At the RPBE on r2SCAN geometries level, Na substituting for Zr (NaZr) in ZrSi<sub>2</sub> (Cmcm, No. 63) (chemical potentials bounded by the elemental phases or spontaneous vacancy formation, competing compounds not considered) (remark: not checked against measurements) shows a solution energy (Zr-rich, Na from bulk Na) of 3.13 eV and a solution energy (Si-rich, Na from bulk Na) of 1.47 eV.

According to r2SCAN, an O atom (bonded to 3 Ga; 2.65 Å from the defect) at an O vacancy (charge 0; the missing O was bonded to 1 In and 2 Ga; nearest metals Ga at 1.6 Å, Ga at 2.1 Å, In at 2.2 Å, Ga at 3.0 Å and Ga at 3.3 Å) in amorphous InGaO_x (In/Ga = 1/5) (remark: not checked against measurements; a learned potential made the glass; with the core hole its sign may differ) has an initial-state O 1s binding-energy shift (relative to its element's mean in the defect-free film) of 0.42 eV and an initial-state O 1s binding-energy shift (relative to the same atom without the defect) of 0.17 eV.

At the LAK on r2SCAN geometries level, an O atom (bonded to 1 Ga and 3 Zn; 3.04 Å from the defect) at interstitial H (charge -1; as H on metal; nearest metals Zn at 1.7 Å, Zn at 1.9 Å, Zn at 2.0 Å, Zn at 3.1 Å and Zn at 3.4 Å) in a-In–Ga–Zn–O with cation ratio In:Ga:Zn = 1:3:6 (remark: such values missed their lab check; a learned potential made the glass; usually not the lowest form at this charge; includes a lasting rearrangement of the glass; the sign means little, as η is near 1) shows a quadrupole coupling C_Q of ¹⁷O of -1.95 MHz.

At the HSE06 on r2SCAN geometries level, an O atom (bonded to 1 In, 2 Ga and 1 Zn; 3.52 Å from the defect) at an O vacancy (charge 0; the missing O was bonded to 2 In and 1 Ga; nearest metals Ga at 1.5 Å, In at 1.7 Å, In at 2.2 Å, Ga at 3.3 Å and Ga at 3.5 Å) in a-In–Ga–Zn–O with cation ratio In:Ga:Zn = 1:1:2 (remark: such values missed their lab check; a learned potential made the glass) shows a quadrupole coupling C_Q of ¹⁷O of 3.18 MHz.

According to DD-r2SCAN, Na substituting for Al (NaAl) in AlN (M<sub>tot</sub> = 3 μ_B at q = +1, M<sub>tot</sub> = 2 μ_B at q = 0) (remark: the spin is unsure; the carrier changes its orbital on the way; such barriers missed their lab check, and real ones can be far lower) has a Marcus capture barrier (hole capture at charge 0) of 0.16 eV.

According to HSE06, Rh substituting for Hf (RhHf) in ZrHfO<sub>4</sub> (Cmmm, No. 65) (using elemental reference phases for the atomic chemical potentials) (remark: a hybrid suits this metal reservoir poorly; not checked against measurements) has a formation energy with Fermi level at valence band top (charge -3) of 19.31 eV.

According to HSE06, an N atom (bonded to 1 Al at 1.89 Å and 3 Ga at 1.93 to 1.98 Å; 3.9 Å from the defect's centre; 1.4 Å into the Al0.25Ga0.75N from the interface at the metal face (0001) of Al0.25Ga0.75N) at interstitial H (charge -1; 2.6 Å into the Al0.25Ga0.75N from the interface at the metal face (0001) of Al0.25Ga0.75N) in a stack of Si3N4 on the polar faces of Al0.25Ga0.75N (remark: one small model of the interface) has an intrinsic-atomic-orbital (IAO) charge of N (ground state) of -0.93 e.

At the rev-vdW-DF2//r2SCAN+rVV10 level, the etch reaction CaO(s) + 2 CH3OH(g) → Ca(OCH3)2(g) + H2O(g) of bulk crystalline CaO (Fm-3m) (remark: only r2SCAN+rVV10 has a lab check's verdict) shows an overall reaction energy per atom removed of 2.52 eV.

According to HSE06, interstitial Si near the interface of HfO2/SiO2 on Si(001) (2.2 Å into the amorphous SiO2 from interface 2, the first interface of SiO2 with HfO2, bonded to 4 O at charge +2, bonded to 2 O at charge 0) (remark: one site in one model; the defect moves or rebonds away from this site; its depth differs with its charge) has a net spin moment (charge state +2) of 0.00 μB, a length of the Si atom's shortest bond, to O (charge state +2) of 1.583 Å and an intrinsic atomic orbital (IAO) charge of the Si atom (charge state +2) of 1.76 e.

According to LAK on r2SCAN geometries, O_N-doped cubic BN (F-43m) at 6.25% N-site occupancy (5.3×10^21 cm^-3) (periodic charge-neutral doping, pristine r2SCAN lattice constants, SOC not included) (remark: not checked against measurements) has a shift of the valence band edge on doping (aligned at the host's cores) of -0.233 eV, a spectral weight kept by the valence band edge of 98 %, a share of the valence band edge on O of 3.8 %, a shift of the conduction band edge on doping (aligned at the host's cores) of -0.229 eV, a spectral weight kept by the conduction band edge of 98 % and a share of the conduction band edge on O of 3.2 %.

According to HSE06, Mn substituting for Ga adjacent to Ca substituting for Ga (MnGa–CaGa) in GaN (charge +1, spin 1, about Cs symmetry, nucleus: N with 1 Mn at 1.82 Å and 3 Ga at 2.02 to 2.03 Å, 1.82 Å from the atom with the most spin, mean of 2 alike) has an isotropic ¹⁴N hyperfine coupling a of -3.24 MHz, an axial ¹⁴N hyperfine coupling b (A∥ = a + 2b) of -2.40 MHz, a quadrupole coupling eQVzz/h of ¹⁴N of 1.25 MHz, a field-gradient asymmetry η of 0.05, a net spin on the atom (in its Voronoi cell) of -0.059 electrons and a net s spin on the atom (in its PAW sphere) of -0.004 electrons.

At the PBEsol on HSE06 geometries level, F substituting for O adjacent to Al substituting for Hf (FO–AlHf) in ferroelectric orthorhombic HfO<sub>2</sub> (charge -1, spin 1/2, on the O site with 3 Hf at a mean 2.10 Å, about C1 symmetry, nucleus: Hf with 6 O at 2.05 to 2.38 Å and 1 F at 2.47 Å, with the most spin) (remark: hardly checked against measurements for such a metal; this charge is never the stable one; the electron may be partly the host's own; the orbital term is left out, and may be large; the isotropic part lacks core polarization) shows an isotropic ¹⁷⁷Hf hyperfine coupling a of 23.9 MHz and an axial ¹⁷⁷Hf hyperfine coupling b (A∥ = a + 2b) of 6.62 MHz.